Calculated properties

* clean Cu(111), HfCl4 adsorbed on a full inhibitor layer of acetylacetone (enol) (bound by Hacac → C5H7O2* + ½ H2; 2.7 per nm²), less one molecule per cell,, in-plane cell area 1.48 nm², pressure of the gas 10 Pa: transition-state theory on optB88-vdW//r²SCAN+rVV10 (remark: not checked against measurements; its electronic state is in doubt; the inhibitors move aside, over an unknown barrier; with estimated vibrations) log10 of the equilibrium fractional coverage by the intact molecule, ignoring reactions (250 °C) 0.0
* short-circuited Ag(111)/Pca2_1-HfO2(001)/Ag(111) heterostructure, MFM stack with abrupt interfaces, single-domain FE of 8 cation layers, FCC silver strained to the FE lattice, P counted from nonpolar cubic fluorite: r²SCAN+rVV10 (remark: not checked against measurements) out-of-plane polarization in the film's middle as a share of the bulk's 99 %
* aqueous cleavage of the Ge-O bond of Ge(OH)3-OSiH3 (a cluster model of SiGe's oxide) by HO2⁻ (keeping its O-O bond), 3 extra explicit H2O, [etchant] = 1 M, associative pathway: LC-ωPBE-D3(BJ)/SMD//B3LYP-D4 (remark: this method missed its lab check) Gibbs energy barrier at 25 °C (largest rise from the reactants or any minimum reached first) 45.3 kJ/mol, log10 of the Eyring rate per bond in s⁻¹ (25 °C, 1 mol/L of etchant) 4.9
* cobalt disilicide (Fm-3m), fluorite structure, equibiaxial tensile strain in the (111) plane, relaxed along the plane normal: r2SCAN meta-GGA (remark: past the first instability in r2SCAN) distance between the Si-Si neighbours that the load stretches most (at 6% biaxial strain) 2.827 Å, distance between the Si-Si neighbours that the load stretches most (at 8% biaxial strain) 2.878 Å, distance between the Si-Si neighbours that the load stretches most (at 10% biaxial strain) 2.928 Å, distance between the Si-Si neighbours that the load stretches most (at 12% biaxial strain) 2.972 Å, distance between the Si-Si neighbours that the load stretches most (at 14% biaxial strain) 3.008 Å, distance between the Si-Si neighbours that the load stretches most (at 16% biaxial strain) 3.047 Å